{"compound": "Pd3Ag2S", "space_group": "P4132", "system": "neutral S-on-Pd antisite, 24-atom cell, from the pure elements", "method": "MS-PBEl", "remark": "doubtful: it includes the strain energy of another functional's geometry", "formation energy [eV]": 1.6}
{"compound": "GaBPSb", "space_group": "#156", "system": "neutral antimony-on-boron antisite defect, relative to the pure elements, supercell of 36 atoms", "method": "r2SCAN", "formation energy [eV]": 3.0}